First-principles data

zinc-blende gallium arsenide [No. 216], pair made of a substitutional carbon impurity at the arsenic site and an arsenic-on-gallium antisite defect, charge -1, atom: C with 1 As at 2.05 Å and 3 Ga at 2.05 to 2.08 Å, part of the defect by r2SCAN ΔSCF (remark: such values missed their lab check; one k-point can split like atoms by about 0.3 eV) -> core-level C 1s binding-energy shift (relative to C on As's site at charge -1) -0.03 eV, initial-state part of the C 1s shift (relative to C on As's site at charge -1) 0.10 eV, final-state (screening) part of the C 1s shift (relative to C on As's site at charge -1) -0.13 eV
trimethylsilylated α-cristobalite SiO2(101) (2.4 OSiMe3/nm², 2.4 OH/nm²), C atom (in C10H10Ni; bonded to H and 2 C, and to C of the surface) of reacted NiCp2 (turned into C11H13Ni (with CH3 from the slab, on Si)), adsorbed at an areal density of 0.61/nm² by HSE06 ΔSCF on r2SCAN+rVV10 geometries (remark: not checked against measurements; one of several forms of this termination; other products may be lower) -> core-level C 1s binding-energy shift (relative to C bonded to 4 H in gaseous CH4) -1.27 eV
clean (0001)-oriented α-Al2O3 surface, C atom (bonded to H, 2 C and N; one of 2 alike) of intact adsorbed SiH3(NiPr2), adsorbed at an areal density of 0.73/nm² by HSE06 ΔSCF on r2SCAN+rVV10 geometries (remark: not checked against measurements; at best metastable, as a reacted form is lower) -> core-level C 1s binding-energy shift (relative to C bonded to H, N and 2 C in gaseous SiH3(NiPr2)) -0.14 eV
GaN(0001) slab with a mixed top termination of 75% Ga–OH and 25% Ga–H2O, C atom (in C3H9Si; bonded to 3 H and Si; one of 3 alike) of reacted SiMe3Cl (split into C3H10OSi (with OH from the slab, with no bond to the surface) and Cl (on Ga)), adsorbed at an areal density of 0.95/nm² by r2SCAN ΔSCF on r2SCAN+rVV10 geometries (remark: not checked against measurements; the slab has an unscreened polarization field; the surface is metastable, as it has a lower form; other products may be lower) -> core-level C 1s binding-energy shift (relative to C bonded to 3 H and Si in gaseous SiMe3Cl) -0.97 eV, initial-state part of the C 1s shift (relative to C bonded to 3 H and Si in gaseous SiMe3Cl) -0.11 eV, final-state (screening) part of the C 1s shift (relative to C bonded to 3 H and Si in gaseous SiMe3Cl) -0.86 eV
clean bixbyite In2O3(111) surface, C atom (bonded to O and 2 C) of intact adsorbed hexafluoroacetylacetone (enol), adsorbed at an areal density of 0.56/nm² by HSE06 ΔSCF on r2SCAN+rVV10 geometries (remark: not checked against measurements) -> core-level C 1s binding-energy shift (relative to C bonded to O and 2 C in gaseous Hhfac, 1.31, 1.36 and 1.52 Å from its heavy neighbours) -2.57 eV
hydroxylated monoclinic ZrO2(-111), with 4.5 bridging OH per nm², C atom (bonded to 2 H, C and S) of intact adsorbed BuSH, coverage 0.75 per nm² by HSE06 ΔSCF on r2SCAN+rVV10 geometries (remark: not checked against measurements; at best metastable, as a reacted form is lower; a bond of the surface opens) -> core-level C 1s binding-energy shift (relative to C bonded to 2 H, C and S in gaseous BuSH) -1.14 eV
Cu(100) (clean surface), C atom (in C5MoO5; bonded to O and Mo, and to Cu of the surface; one of 4 alike) of reacted Mo(CO)6 (split into C5MoO5 (on Cu) and CO (on Cu)), adsorbed at an areal density of 0.99/nm² by r2SCAN ΔSCF on r2SCAN+rVV10 geometries (remark: not checked against measurements; other products may be lower) -> core-level C 1s binding-energy shift (relative to C bonded to O and Mo in gaseous hexacarbonylmolybdenum, after adding the adsorbate-free surface's work function) -2.84 eV, initial-state part of the C 1s shift (relative to C bonded to O and Mo in gaseous hexacarbonylmolybdenum, after adding the adsorbate-free surface's work function) -0.16 eV, final-state (screening) part of the C 1s shift (relative to C bonded to O and Mo in gaseous hexacarbonylmolybdenum, after adding the adsorbate-free surface's work function) -2.68 eV
amorphous InGaZnO4 with 6.9 OH per nm², C atom (in C4H11O3Si; bonded to 2 H, O and C; one of 2 alike) of the adsorbed product of the step O-Si(OEt)3* + H2O → O-Si(OH)(OEt)2* + EtOH (earlier: Si(OEt)4 binds at O-H and loses OEt as EtOH), coverage 0.86 per nm² by HSE06 ΔSCF on r2SCAN+rVV10 geometries (remark: not checked against measurements; one small patch, and a learned potential made the glass; the surface is metastable, as it has a lower form; the product may have lower forms) -> core-level C 1s binding-energy shift (relative to C bonded to 2 H, O and C in gaseous Si(OEt)4) -1.08 eV
bare Si(100), with buckled dimers (p(2×2)), C atom (in C8H21N2Si; bonded to N and 3 C; C-N 1.48 Å, C-C 1.53 Å) of reacted SiH2(NHtBu)2 (split into C8H21N2Si (on Si) and H (on Si)), coverage 0.42 per nm² by PBEsol ΔSCF on r2SCAN+rVV10 geometries (remark: not checked against measurements; other products may be lower) -> core-level C 1s binding-energy shift (relative to C bonded to N and 3 C in gaseous SiH2(NHtBu)2) 0.07 eV
bare Pt(111), C atom (bonded to 2 O and C) of intact adsorbed acetic acid, coverage 0.94 per nm² by r2SCAN ΔSCF on r2SCAN+rVV10 geometries (remark: not checked against measurements) -> core-level C 1s binding-energy shift (relative to C bonded to 2 O and C in gaseous AcOH, after adding the adsorbate-free surface's work function) -1.70 eV, initial-state part of the C 1s shift (relative to C bonded to 2 O and C in gaseous AcOH, after adding the adsorbate-free surface's work function) 1.91 eV, final-state (screening) part of the C 1s shift (relative to C bonded to 2 O and C in gaseous AcOH, after adding the adsorbate-free surface's work function) -3.61 eV
fluorinated monoclinic HfO2(001) with 7.6 × 10¹⁴ bridging F atoms/cm², C atom (in C2H5O; bonded to 3 H and C) of reacted Si(OEt)4 (split into C6H15O3Si (on Hf and O) and C2H5O (on Hf)), adsorbed at an areal density of 0.95/nm² by HSE06 ΔSCF on r2SCAN+rVV10 geometries (remark: not checked against measurements; one of several forms of this termination; the surface is metastable, as it has a lower form; other products may be lower) -> core-level C 1s binding-energy shift (relative to C bonded to 3 H and C in gaseous Si(OEt)4) -0.25 eV
Mo(110) (clean surface), C atom (in C10H9Ni; bonded to H and 2 C, and to 2 Mo of the surface) of reacted NiCp2 (split into C10H9Ni (on Mo) and H (on Mo)), adsorbed at an areal density of 0.89/nm² by RPBE ΔSCF on r2SCAN+rVV10 geometries (remark: not checked against measurements; other products may be lower) -> core-level C 1s binding-energy shift (relative to C bonded to 4 H in gaseous CH4, after adding the adsorbate-free surface's work function) -2.39 eV
bare Ge(100), with buckled dimers (p(2×2)), C atom (bonded to H and 2 C; C-C 1.36 to 1.48 Å) of intact adsorbed Pt(MeCp)Me3, coverage 0.78 per nm² by PBEsol ΔSCF on r2SCAN+rVV10 geometries (remark: not checked against measurements; partly dissociated, with a bond stretched by over 18%; at best metastable, as a reacted form is lower; less sure, as electrons probably drifted into a level that the hole pulls down) -> core-level C 1s binding-energy shift (relative to C bonded to H, 2 C and Pt in gaseous Pt(MeCp)Me3, 1.43, 1.43 and 2.33 Å from its heavy neighbours) -1.23 eV
hydroxylated h-La2O3(0001) with 10.0 OH nm⁻², C atom (in C3H7AlO; bonded to 3 H and C; one of 2 alike) of the adsorbed product of the step O-H* + O-AlMe(OiPr)* → (O)2Al(OiPr)* + CH4 (earlier: AlMe2(OiPr) monomer binds at O-H and loses Me as CH4), adsorbed at an areal density of 0.83/nm² by r2SCAN ΔSCF on r2SCAN+rVV10 geometries (remark: not checked against measurements; one of several forms of this termination; the surface is metastable, as it has a lower form; the product may have lower forms; a little less sure, as it converged slowly) -> core-level C 1s binding-energy shift (relative to C bonded to 3 H and C in gaseous AlMe2(OiPr)) -1.13 eV, final-state (screening) part of the C 1s shift (relative to C bonded to 3 H and C in gaseous AlMe2(OiPr)) -0.87 eV
bare rutile SnO2(110), C atom (in C5H7O2; bonded to H and 2 C) of reacted acetylacetone (enol) (split into C5H7O2 (on Sn) and H (on O)), coverage 0.78 per nm² by r2SCAN ΔSCF on r2SCAN+rVV10 geometries (remark: not checked against measurements; other products may be lower) -> core-level C 1s binding-energy shift (relative to C bonded to H and 2 C in gaseous Hacac) 0.04 eV, initial-state part of the C 1s shift (relative to C bonded to H and 2 C in gaseous Hacac) 1.32 eV, final-state (screening) part of the C 1s shift (relative to C bonded to H and 2 C in gaseous Hacac) -1.28 eV
chlorinated rutile TiO2(110), with 2.6 terminal Cl and 2.6 bridging Cl per nm², C atom (bonded to 2 H, O and C) of intact adsorbed EtOH, adsorbed at an areal density of 0.87/nm² by PBEsol ΔSCF on r2SCAN+rVV10 geometries (remark: not checked against measurements) -> core-level C 1s binding-energy shift (relative to C bonded to 2 H, O and C in gaseous EtOH) 0.06 eV